Calculated properties

| Formula | System | Functional | Remark | log10 of the uptake rate ratio, Mo(110) versus hydroxyl-terminated SiC, 250 °C | log10 of the uptake rate ratio, Mo(110) versus hydroxyl-terminated SiC, 400 °C | log10 of the uptake rate ratio, Mo(110) versus hydroxyl-terminated SiC, 550 °C |
|---|---|---|---|---|---|---|
| bare Mo(110) versus 4H-SiC(0001), with one OH on each top Si atom | initial uptake of MoF6 with no inhibitor, 10 Pa precursor partial pressure | transition-state theory on r²SCAN+rVV10 (no better than guessing on published processes) | this method missed its lab check on sticking probabilities; first steps on ideal surfaces, not a film's selectivity; this approach missed its lab check on selectivity; uptake on Mo(110) may be too high; uptake on hydroxylated SiC may be too high | 4.2 | 4.3 | 4.3 |